Simulation summary

Within optPBE-vdW, Si4CSn2Ge (P1) (remark: doubtful: it includes the strain energy of another functional's geometry) is found to have an E − E(Cm order, 100% unlike pairs) of -88.12 meV per atom.